Task: estimate the rev-vdW-DF2 result for the band of the bend of OH bonded to Si (mixed with the Si-O stretch of OH bonded to Si; motion of the slab's own bonds; 4 modes per cell) at the reacting site after the step O-H* + SiMe3Cl → O-SiMe2Cl* + CH4 on α-cristobalite SiO2(101) with 4.9 single silanols per nm² (1.6 nm² cell) (remark: such values missed their lab check in r2SCAN+rVV10; the product may have lower forms).
Answer: mean harmonic wavenumber weighted by IR intensity 869 cm⁻¹